Computed values

compound  space group  system  theory  remark  result
MgNiP$_2$O$_7$  C2  S atom occupying an O lattice site (site 1 of 4), 1-in-21 replacement  WC  doubtful: it includes the strain energy of another functional's geometry  substitution energy 3.89 eV
Y2Cr2CSi2  C2/m  (100) surface, 12.8 Å film  PBEsol  -  net moment 0.30 μB per atom
SrFeB(1 0 0) surface  P4/nmm  7.4 Å slab  HSEsol  doubtful: it includes the strain energy of another functional's geometry  surface energy 1.31 J/m²
Hg$_2$Zn$_2$OF$_6$  Fd$\bar{3}$m  neutral Hg on the Zn site, 44-atom supercell, referenced to the pure elements  r2SCAN  doubtful  defect formation energy 3.87 eV
Mo2NiAl5  P4/mmm  neutral Ni vacancy, 32-atom cell  LDA  -  density of states within about 0.4 eV of the Fermi level 0.612 states/eV per atom; spin polarisation near the Fermi level -8.95 %; net spin moment of the cell 1.077 μB; largest spin moment on one atom 0.262 μB
CuAgNb$_2$O$_6$  P2$_1$  -  SG4  doubtful  hole mass (harmonic mean over directions) 3.035 m_e
Zr$_3$Fe$_2$Au  -  (101) surface slab, approximately 9 Å thick, indexed in the ordered unit cell, with Co on the outermost Fe sites  r2SCAN  -  net moment 0.31 μB per atom
SiS2  P42/nmc  -  HSE06+D3(BJ)  -  hole mass (harmonic mean over directions) 0.883 m_e